| compound | case | theory | remark | result |
|---|---|---|---|---|
| Si dangling bond with three N back-bonds plus an added S atom near the interface between SiO2 and Si3N4 | at a depth of 6.8 Å in amorphous Si3N4 from interface 1 | HSE | one site in one model; one charge is only metastable; the glass itself may hold the carrier; a lower structure may be missing; the passivant doesn't stay bonded at the defect; the defect moves or rebonds away from this site; its rebonding leaves an atom further out short of a bond; this method missed its lab check | E(+4/+3) − EV, with EV of amorphous Si3N4 -0.35 eV |
| bare Al(111) | reaction AlCl3 → AlCl2* + Cl* (dissociative adsorption), 1.10 nm² cell | RPBE//r²SCAN+rVV10 | r2SCAN+rVV10 missed its lab check on barriers | Ea from the adsorbed state 0.35 eV; TS energy vs. separated reactants -0.07 eV; ΔE‡_rev 0.00 eV |